First-principles data

Formula & Space group & Functional & Remark & E$_{f}$ [eV per atom] & experimental value \\
\hline
MgPdInSn & P3m1 & SOGGA & - & -0.34 & - \\
Sr2Cd2SiGe & P4mm & HSE06 & doubtful: it includes the strain energy of another functional's geometry & -0.41 & - \\
HfZrSn2S8 & I-4m2 & HSE06 & - & -0.91 & - \\
wurtzite-stannite Cu$_{2}$HgGeS$_{4}$ & Pmn2$_{1}$ & LDA & - & -0.51 & - \\
tetragonal Ga$_{2}$S$_{3}$ & I4$_{1}$md & r2SCAN+D3(BJ) & doubtful: it includes the strain energy of another functional's geometry & -0.85 & Ga2S3 (Cc): formation enthalpy -122.8 kcal/mol (298 K) \\
tetragonal ScAgGa$_{2}$ & P4/mmm & HSE06 & - & -0.41 & - \\
MgCuAl4 & C2/m & MACE-MPA-0 (machine-learned potential) & - & 0.01 & - \\
trigonal MoSi$_{5}$C$_{6}$ & P3m1 & vdW-DF3-opt1 & - & -0.10 & - \\
tetragonal BaSr$_{2}$Zn & I4/mmm & PBEsol & - & -0.08 & - \\
monoclinic In$_{3}$Al$_{3}$As$_{5}$Sb & Cm & optB88-vdW & doubtful: it includes the strain energy of another functional's geometry & -0.34 & - \\
tetragonal ScKTe$_{2}$ & P$\bar{4}$2$_{1}$m & PBEsol & - & -1.00 & - \\
tetragonal TiVN & P4/nmm & PBEsol & - & -1.33 & - \\
AgCuHgPbSe4 & I-4 & HSE06 & doubtful: it includes the strain energy of another functional's geometry & -0.26 & - \\
monoclinic SrCaS$_{4}$ & P2/c & r2SCAN+rVV10 & - & -1.65 & - \\
MgSnF6 & P312 & r2SCAN & - & -3.15 & - \\
orthorhombic WRu$_{2}$Cu & Ama2 & r2SCAN & - & 0.10 & - \\